Calculated properties

tetragonal NbSiO4 (space group I41/amd, #141) by r²SCAN → magnetic moment per atom 0.00 μB per atom
hexagonal FeMoCl6 (space group P-62m, #189) by the RPA on the spins' coupling (on r2SCAN+U's orbitals) → E_AFM − EFM (RPA) -137 meV per magnetic atom